Calculated properties

HSE run on Cs3Se2Te2 (P-1, #2), (110) facet, 8.8 Å film finished: ionization potential = 3.56 eV
HSE12s run on wurtzite-derived BeN2Si, (010) facet, 5.7 Å film finished: ionization potential = 7.57 eV
optPBE-vdW run on Al3As2P (C2, #5), (100) facet, 17.8 Å film finished: ionization potential = 5.60 eV
DFT-LDA run on N2OZr2 (I4/mmm, #139), (101) facet, 3.8 Å film finished: ionization potential = 5.56 eV